| crystal | symmetry | system | theory | remark | γ_surf [J/m^2] |
|---|---|---|---|---|---|
| HfTiTe4(110) slab | Imma | 11.0 Å film | HSE06 | doubtful: it includes the strain energy of another functional's geometry | 0.34 |
| La2RhPtP2(11-20) slab | P-6m2 | 4.1 Å film | SevenNet-l3i5 (machine-learned potential) | - | 1.13 |
| SrAg2Zn(11-20) slab | R-3m | 9.1 Å film | WC | doubtful: it includes the strain energy of another functional's geometry | 0.80 |
| HfZrCoAs(100) slab | P21/m | 9.9 Å film | HISS | doubtful: it includes the strain energy of another functional's geometry | 1.62 |
| CaPtGe(001) slab | P213 | 6.4 Å film | PBEsol | - | 1.15 |
| BaCu2Al(010) slab | Pmmn | 13.9 Å film | r2SCAN | - | 0.95 |
| BaZrNb2O8(11-20) slab | P-3m1 | 8.8 Å film | r²SCAN+D3(BJ)-ATM | - | 2.31 |
| BaAgInP2 | C2/m | (110) surface, 8.1 Å film | BLYP | doubtful: it includes the strain energy of another functional's geometry | 0.34 |
| Co5BSi2(101) slab | I4/mcm | 7.7 Å film | PBEsol | - | 2.38 |
| LaIrGe2 | Cmcm | (001) surface, 4.4 Å film | PET-OMAD-S (machine-learned potential) | - | 1.04 |
| TiW2(110) slab | I4/mmm | 11.1 Å film | LDA | doubtful: it includes the strain energy of another functional's geometry | 2.98 |
| TiNb2B2(101) slab | P4/mbm | 11.5 Å film | PBEsol | - | 3.50 |